adsorbate-free Ru (0001) facet, surface Ru atom (bonded to 9 Ru, and to 2 C and Ru of the adsorbate; 0.2 Å above the adsorbate-free surface's top heavy atom) beside reacted RuCp2 (split into C10H9Ru (on Ru) and H (on Ru)), 0.99 nm⁻² coverage / r2SCAN ΔSCF on r2SCAN+rVV10 geometries (remark: its lab check passed, but had no case like this; other products may be lower) / binding energy of the Ru 3d5/2 photoemission line (zero at the Fermi level, calibrated using one measured line) 279.92 eV / Ru 3d5/2 CLS relative to the substrate component -0.07 eV / Ru 3d5/2 initial-state shift vs. the substrate line -0.10 eV / Ru 3d5/2 XPS shift due to final-state effects, measured from the substrate's own peak 0.03 eV
the (311) twin boundary in MnP-type NiSi / DFT (r2SCAN) (remark: not checked against measurements; the cut leaves faces that lie above the crystal's plain ones) / work of separation 3.30 J m-2
a-SiO2 (4.1 OH/nm²), reaction Ru(C6H6)(chd) → Ru(C6H6)* + chd (with further changes of bonds; Ru(C6H6)(chd) = (benzene)(1,3-cyclohexadiene)ruthenium), surface cell area 1.45 nm², p = 10 Pa / transition-state theory on HSE06-D3(BJ)//r2SCAN+rVV10 (remark: r2SCAN+rVV10 missed its lab check on sticking probabilities; a lower path may exist; one patch of a glass that a learned potential made; other bonds change too; the products lie above the transition state; the slab has a lower form) / Arrhenius activation energy of the reaction from the adsorbed state at 250 °C 1.74 eV / base-10 logarithm of the unimolecular rate constant from the adsorbed state in s⁻¹ at 250 °C -4.0 / log10 of the reaction probability per surface collision at 250 °C -11.7
gaseous MoOCl(NMe2), name: chloro(dimethylamido)oxomolybdenum / ωB97M-V//ωB97X-D3(BJ) (remark: not checked against measurements; a ground state's spin is unsure) / ionization energy without geometry relaxation 7.90 eV / adiabatic ionization potential 7.49 eV / EA (vertical) 1.21 eV / electron affinity (adiabatic) 1.45 eV